DFT results

PET-OMat-S (machine-learned potential) run on tetragonal Ir12FeCo2 (space group I4/m) finished: volume = 14 A^3/atom
TM run on tetragonal Ta2Co3Al (space group P4/mmm) finished: volume = 13 A^3/atom
r²SCAN run on B20 MnSi (space group P2_13), under 5 GPa finished: magnetization M = 1.0 Bohr magnetons per atom; vs observed: MnSi (P213) at ambient pressure: saturation moment per atom = 0.2 μB (magnetization measurement)
PBEsol run on WNi2 (space group Cmcm), +2% biaxial strain in the (001) plane, other dimensions held finished: density of states within about 0.2 eV of the Fermi energy = 0.756 states/eV per atom, elastic strain energy = 18.25 meV per atom, mean in-plane stress σ_∥ (positive = tensile) = 11.81 GPa
r²SCAN run on orthorhombic ordered Cd0.5Zn0.5Te (space group Pna2_1), uniaxial strain ∥ [001]: -3.6% finished: m_e* = 0.11 m_0
r2SCAN+rVV10 run on trigonal ZrPtSe2Te2 (space group P-3m1) finished: volume = 25 A^3/atom
r²SCAN run on tetragonal Mo5Ge3 (space group I4/mcm), uniaxial strain ∥ [001]: +1.5% finished: average lateral strain = -0.360 %
BEEF-vdW run on ilmenite-type CaSnO3 finished: energy at which optical absorption first reaches 10 per micrometre = 4.211 eV, reflectivity at 589 nm = 11.27 %, 589 nm refractive index = 2.010, extinction coefficient k at 589 nm = 0.000, 193 nm refractive index = 2.276, extinction coefficient k at 193 nm = 0.476
LDA run on monoclinic V2MoO8 (space group C2) (remark: doubtful: it includes the strain energy of another functional's geometry) finished: enthalpy of formation = -2.4 eV per atom
evGW0@PBEsol run on monoclinic AgSO3 (space group P2_1/m) finished: calculated lowest direct bandgap = 3.165 eV
r²SCAN run on rhombohedral Ag3ZrF7 (space group R3m) finished: enthalpy of formation = -2.5 eV per atom
PET-MAD-S 1.6+D3(BJ) (machine-learned potential) run on GaSCl (space group P3m1) finished: total-energy difference E − E_R3m = -0.93 meV per atom
optPBE-vdW run on cubic Y3ScS4 (space group Pm-3m) finished: enthalpy of formation = -2.1 eV per atom
r²SCAN run on rhombohedral Co3Al2 (space group R-3m), uniaxial strain ∥ [0001]: -1.6% finished: average lateral strain = 0.195 %
rev-vdW-DF2 run on skippenite (Bi2Se2Te) finished: harmonic mean of the directional hole effective masses = 0.176 m_0
r2SCAN50 run on tetragonal GeS2 (space group P4_2/nmc), under 4 GPa finished: calculated lowest direct bandgap = 5.260 eV